r²SCAN molecular dynamics predicts that one impact of a neutral 15 eV He atom on adsorbate-free W(100) (incident along the normal, on a line that passes 1.41 Å from W at the top and 1.74 Å from W at the top, slab at 0 K, depths below the host's highest atom, negative above it) (remark: one trajectory, not a mean) has an E_k(slab) after 17.5 fs of 0.42 eV, an E_k(slab) after 18.6 fs of 0.76 eV, an E_k(slab) after 25.7 fs of 1.66 eV, an E_k(slab) after 31.4 fs of 1.62 eV, an E_k(slab) after 34 fs of 1.52 eV and an E_k(slab) after 39.2 fs of 1.29 eV.